Computed values

| crystal | space group | method | remark | mixing energy relative to Ti$_2$NbMn$_3$ and Hf$_2$NbMn$_3$ in the P4/mmm structure [meV/atom] |
|---|---|---|---|---|
| Mn$_3$NbTiHf | I4/mmm, #139 | revTPSS | doubtful: it includes the strain energy of another functional's geometry | 23.78 |